Calculated properties

1. K2Be2PAs (space group P-6m2): DFT-PBEsol orientationally averaged effective hole mass (harmonic average) 0.357 m0, Voigt–Reuss–Hill shear modulus 34.22 GPa, Hill-averaged Young's modulus 81.94 GPa, single-crystal elastic constant C11 130.8 GPa, single-crystal elastic constant C12 30.03 GPa
2. Mg2Hg4Te5Se (space group Cm): DFT-r2SCAN orientationally averaged effective hole mass (harmonic average) 0.155 m0, highest Gamma-point phonon wavenumber of the calculated cell 276.0 cm⁻¹, excess enthalpy over a mechanical mixture of Imm2 MgHg2Te3 and Imm2 MgHg2Se3 -4.669 meV per atom